First-principles data

| compound | symmetry | functional | atomic volume [Å3/atom] |
|---|---|---|---|
| orthorhombic Hf2TiRu3Fe3Ge3 | Imm2, no. 44 | SevenNet-0 (machine-learned potential) | 14.1 |